Simulation summary

Q: What does ωB97M-V//ωB97X-D3(BJ) give for the gas-phase conversion of Ti(NH2)Cl3 to Ti(NH2)2Cl2 via protonolysis by NH3 with release of HCl?
A: The Eckart tunneling factor at the highest transition state (100 °C) is 1, the Eckart tunneling factor at the highest transition state (200 °C) is 1, the Eckart tunneling factor at the highest transition state (300 °C) is 1 and the Eckart tunneling factor at the highest transition state (400 °C) is 1.

Task: estimate the ωB97M-V//ωB97X-D3(BJ) result for the gas-phase ligand exchange via proton transfer ZrCl4 + (CH3)3CNH2 → Zr((CH3)3CNH)Cl3 + HCl.
Answer: Eckart tunneling factor at the highest transition state (100 °C) 1, Eckart tunneling factor at the highest transition state (200 °C) 1, Eckart tunneling factor at the highest transition state (300 °C) 1 and Eckart tunneling factor at the highest transition state (400 °C) 1

Q: What does ωB97M-V//ωB97X-D3(BJ) give for the gas-phase abstraction Ru(chd)(CO)3 + O → Ru(cyclo[CH2CHCHCHCHCH])(CO)3 + OH (chd: 1,3-cyclohexadiene)?
A: The Eckart tunneling factor at the highest transition state (100 °C) is 1, the Eckart tunneling factor at the highest transition state (200 °C) is 1, the Eckart tunneling factor at the highest transition state (300 °C) is 1 and the Eckart tunneling factor at the highest transition state (400 °C) is 1.

Task: estimate the ωB97M-V//ωB97X-D3(BJ) result for the gas-phase silylation Co(tmeda)Cl2 + SiHCl3 → Co(SiCl3)(tmeda)Cl + HCl (tmeda: tetramethylethylenediamine).
Answer: Eckart tunneling factor at the highest transition state (100 °C) 1, Eckart tunneling factor at the highest transition state (200 °C) 1, Eckart tunneling factor at the highest transition state (300 °C) 1 and Eckart tunneling factor at the highest transition state (400 °C) 1

Task: estimate the ωB97M-V//ωB97X-D3(BJ) result for the gas-phase oxidative addition Ru(CH3)Cp(CO) + CH4 → RuH(CH3)2Cp(CO).
Answer: Eckart tunneling factor at the highest transition state (100 °C) 1.4, Eckart tunneling factor at the highest transition state (200 °C) 1.2, Eckart tunneling factor at the highest transition state (300 °C) 1.2 and Eckart tunneling factor at the highest transition state (400 °C) 1.1

Task: estimate the ωB97M-V//ωB97X-D3(BJ) result for the gas-phase abstraction W(CH3)6 + OH → W(CH2)(CH3)5 + H2O.
Answer: Eckart tunneling factor at the highest transition state (100 °C) 1, Eckart tunneling factor at the highest transition state (200 °C) 1, Eckart tunneling factor at the highest transition state (300 °C) 1 and Eckart tunneling factor at the highest transition state (400 °C) 1

Task: estimate the ωB97M-V//ωB97X-D3(BJ) result for the gas-phase reaction Hf(MeCp)2(CH3)2 + Si(OH)(CH3)(OSiH3)2 → Hf(OSi(CH3)(OSiH3)2)(MeCp)(CH3)2 + MeCpH (second reactant: a molecular model of a silanol beside a methyl; surface modeled: a low-k organosilicate; MeCpH: 1-methylcyclopentadiene).
Answer: Eckart tunneling factor at the highest transition state (100 °C) 3.1, Eckart tunneling factor at the highest transition state (200 °C) 2, Eckart tunneling factor at the highest transition state (300 °C) 1.6 and Eckart tunneling factor at the highest transition state (400 °C) 1.4

Task: estimate the ωB97M-V//ωB97X-D3(BJ) result for the vapor-phase protonolysis of Nb(N(CH3)2)5 with N2H4, yielding Nb(N(CH3)2)4(NH2NH) + HN(CH3)2.
Answer: Eckart tunneling factor at the highest transition state (100 °C) 3.5, Eckart tunneling factor at the highest transition state (200 °C) 2.1, Eckart tunneling factor at the highest transition state (300 °C) 1.7 and Eckart tunneling factor at the highest transition state (400 °C) 1.5